[rev-vdW-DF2//r²SCAN+rVV10] adsorbate-free α-Al2O3(0001), reaction Al* + 3 Hacac(g) → Al vacancy holding 3 H + Al(acac)3(g) at a top Al atom (originally bonded to 3 O), 1.37 nm² surface cell (remark: r2SCAN+rVV10 missed its lab check on which materials etch): overall reaction energy per atom removed = -2.81 eV
[ωB97M-V//r²SCAN+rVV10] α-AlF3(01-12) at its fivefold site, reaction Al* + 3 F* + 2 pyridine(g) → Al vacancy + AlF3(py)2(g) (py = pyridine) at a top Al atom (originally bonded to 5 F), 1.92 nm² cell (remark: not checked against measurements): overall reaction energy per atom removed = 2.69 eV
[HSE06-D3(BJ)//r²SCAN+rVV10] (10-14) surface of NiCl2, reaction Ni* + 2 Cl* + 2 CF3COOH(g) → Ni vacancy + Ni(CF3COO)2(g) + 2 HCl(g) at a top Ni atom (originally bonded to 5 Cl), 1.44 nm² surface cell (remark: r2SCAN+rVV10 missed its lab check on which materials etch; another spin state is close in energy): overall reaction energy per atom removed = 3.75 eV
[RPBE//r²SCAN+rVV10] fluorinated m-HfO2(-111) with 18.3 F/nm², reaction Hf* + 4 F* + pyridine(g) → Hf vacancy + HfF4(py)(g) (py = pyridine) at a top Hf atom (originally bonded to already come out onto the surface, 6.3 Å from its site, and has 6 F), after surface restructuring, in a cell of 1.31 nm² (remark: not checked against measurements; the surface has many rebuilt forms, and lower ones may exist; the surface is metastable, as it has a lower form): overall reaction energy per atom removed = 0.35 eV
[RPBE//r²SCAN+rVV10] bulk ruthenium (P63/mmc), etch reaction Ru(s) + 3 Hacac(g) → Ru(acac)3(g) + 1.5 H2(g) (remark: only r2SCAN+rVV10 has a lab check's verdict): overall reaction energy per atom removed = 1.62 eV
[HSE06-D3(BJ)//r²SCAN+rVV10] ScF3(100), fivefold site, reaction Sc* + 3 F* + 2 HCOOH(g) → Sc vacancy + ScF(HCOO)2(g) + 2 HF(g) at a top Sc atom (originally bonded to 5 F), 1.62 nm² surface cell (remark: r2SCAN+rVV10 missed its lab check on which materials etch; the vacancy's form may be peculiar to r2SCAN+rVV10): overall reaction energy per atom removed = 5.37 eV
[ωB97M-V//r²SCAN+rVV10] bare (010) face of beta-phase Ga2O3, reaction Ga* + 3 HCl(g) + 2 CO(g) → Ga vacancy holding 3 H + GaCl3(CO)2(g) at a top Ga atom (originally bonded to 3 O), 1.37 nm² surface cell (remark: not checked against measurements; the surface is metastable, as it has a lower form): overall reaction energy per atom removed = -4.35 eV
[r²SCAN+rVV10] (001) surface of CuCl2, reaction Cu* + 2 Cl* + C2H6(g) → Cu vacancy + CuCl(C2H5)(g) + HCl(g) at a top Cu atom (originally bonded to 4 Cl), 1.67 nm² surface cell (remark: this method missed its lab check on which materials etch; a lower magnetic state may exist): overall reaction energy per atom removed = 4.94 eV